With HSE06 on r2SCAN geometries, we obtain for an O atom (bonded to 1 Ga and 2 Zn at 1.87 to 1.96 Å) in a-Ga-Zn-O (cation ratio Ga:Zn = 2:1) (defect-free quenched configuration #5) (remark: such values missed their lab check; a learned potential made the glass; the sign means little, as η is near 1) a ¹⁷O NMR quadrupolar coupling parameter C_Q of -4.26 MHz.
With r2SCAN, we obtain for an O atom (bonded to 2 Ga and 1 Zn; 3.41 Å from the defect) at an O vacancy holding two H (charge +2; as one H on metal and a hydroxyl; the missing O was bonded to 2 In, 1 Ga and 1 Zn; nearest metals Zn at 1.8 Å, Ga at 1.9 Å, In at 2.8 Å, In at 2.8 Å and In at 3.2 Å) in non-crystalline In–Ga–Zn oxide with [In]:[Ga]:[Zn] = 3:2:1 (remark: such values missed their lab check; a learned potential made the glass; the sign means little, as η is near 1) a ¹⁷O NMR quadrupolar coupling parameter C_Q of 4.89 MHz and a quadrupolar asymmetry parameter η$_Q$ of 0.95.
Calculations on an O atom (bonded to 4 Zn; 3.22 Å from the defect) at an O vacancy holding one H (charge -1; as H on metal; the missing O was bonded to 2 Ga and 2 Zn; nearest metals Ga at 1.1 Å, Ga at 1.7 Å, Zn at 2.3 Å, Zn at 2.4 Å and Zn at 3.5 Å) in a-Ga-Zn-O (cation ratio Ga:Zn = 1:1) with HSE06 on r2SCAN geometries (remark: such values missed their lab check; a learned potential made the glass; metals trap two of the electrons) yield a ¹⁷O NMR quadrupolar coupling parameter C_Q of -1.49 MHz.
Calculations on an O atom (bonded to 1 In and 2 Ga; 3.47 Å from the defect) at interstitial H (charge -1; as a hydroxyl; nearest metals In at 2.5 Å, Zn at 2.7 Å, Zn at 2.7 Å, In at 3.6 Å and Ga at 3.6 Å) in InGaZnO$_4$ (amorphous, low density, 4.75 g/cm³) with LAK on r2SCAN geometries (remark: such values missed their lab check; a learned potential made the glass; metals trap two of the electrons, and in HSE06 such forms are almost never as stable as charge +1) yield a ¹⁷O NMR quadrupolar coupling parameter C_Q of 5.39 MHz.
Calculations on an O atom (bonded to 3 In and 1 Zn; 3.00 Å from the defect) at an O vacancy holding one H (charge -1; as H on metal; the missing O was bonded to 2 In and 1 Ga; nearest metals In at 2.0 Å, Ga at 2.2 Å, In at 2.3 Å, In at 3.4 Å and Ga at 3.6 Å) in amorphous In-Ga-Zn oxide (In:Ga:Zn = 3:1:1) with HSE06 on r2SCAN geometries (remark: such values missed their lab check; a learned potential made the glass; metals trap two of the electrons, and in HSE06 such forms are almost never as stable as charge +1; the sign means little, as η is near 1) yield a ¹⁷O NMR quadrupolar coupling parameter C_Q of -3.91 MHz.
With LAK on r2SCAN geometries, we obtain for an O atom (bonded to 2 Ga and 1 Zn; 3.94 Å from the defect) at interstitial H (charge -1; as H on metal; nearest metals Ga at 1.6 Å, Zn at 1.9 Å, Ga at 3.0 Å, Ga at 3.2 Å and Ga at 3.2 Å) in a-Ga-Zn-O (cation ratio Ga:Zn = 5:1) (remark: such values missed their lab check; a learned potential made the glass; usually not the lowest form at this charge) a ¹⁷O NMR quadrupolar coupling parameter C_Q of -2.67 MHz.
With HSE06 on r2SCAN geometries, we obtain for an O atom (bonded to 4 Zn; 2.23 Å from the defect) at an O vacancy holding two H (charge +2; as one H on metal and a hydroxyl; the missing O was bonded to 4 Zn; nearest metals Zn at 1.9 Å, Zn at 1.9 Å, Zn at 2.3 Å, Zn at 2.9 Å and Zn at 3.1 Å) in a-Ga-Zn-O (cation ratio Ga:Zn = 1:5) (remark: such values missed their lab check; a learned potential made the glass) a ¹⁷O NMR quadrupolar coupling parameter C_Q of -2.67 MHz.
Calculations on an O atom (bonded to 4 In; 3.51 Å from the defect) at an O vacancy with one H 3.7 Å away (charge -1; as H on metal; the missing O was bonded to 2 In and 1 Ga; the metals nearest to the vacant site are In at 2.0 Å, In at 2.0 Å, In at 3.4 Å, In at 3.4 Å and In at 3.5 Å) in a-In-Ga-O (cation ratio In:Ga = 3:1) with LAK on r2SCAN geometries (remark: such values missed their lab check; a learned potential made the glass; metals trap two of the electrons, and in HSE06 such forms are almost never as stable as charge +1) yield a ¹⁷O NMR quadrupolar coupling parameter C_Q of 1.12 MHz.
Calculations on an O atom (bonded to 3 Ga; 2.77 Å from the defect) (the higher in coupling of 2 such) at interstitial H (charge -1; as H on metal; nearest metals Ga at 1.6 Å, Ga at 2.5 Å, Ga at 3.0 Å, Ga at 3.2 Å and Ga at 3.3 Å) in amorphous Ga2O3 with r2SCAN (remark: such values missed their lab check; a learned potential made the glass; usually not the lowest form at this charge; includes a lasting rearrangement of the glass) yield a ¹⁷O NMR quadrupolar coupling parameter C_Q of 6.48 MHz and a quadrupolar asymmetry parameter η$_Q$ of 0.42.
With LAK on r2SCAN geometries, we obtain for an O atom (bonded to 4 Zn; 3.17 Å from the defect) at interstitial H (charge -1; as H on metal; nearest metals Zn at 1.7 Å, Zn at 1.8 Å, Zn at 2.4 Å, Zn at 3.0 Å and Zn at 3.3 Å) in a-In-Zn-O (cation ratio In:Zn = 1:3) (remark: such values missed their lab check; a learned potential made the glass; it may ionize in a larger cell; usually not the lowest form at this charge; the sign means little, as η is near 1) a ¹⁷O NMR quadrupolar coupling parameter C_Q of -2.07 MHz.
Calculations on an O atom (bonded to 3 In at 2.05 to 2.15 Å) in a-In-Ga-O (cation ratio In:Ga = 2:1) (defect-free quenched configuration #7) with r2SCAN (remark: such values missed their lab check; a learned potential made the glass) yield a ¹⁷O NMR quadrupolar coupling parameter C_Q of 3.66 MHz and a quadrupolar asymmetry parameter η$_Q$ of 0.66.
Calculations on an O atom (bonded to 2 Ga and 1 Zn at 1.86 to 1.99 Å) in amorphous In-Ga-Zn oxide (In:Ga:Zn = 1:1:2) (defect-free, quenched sample 8) with r2SCAN (remark: such values missed their lab check; a learned potential made the glass) yield a ¹⁷O NMR quadrupolar coupling parameter C_Q of 5.17 MHz and a quadrupolar asymmetry parameter η$_Q$ of 0.81.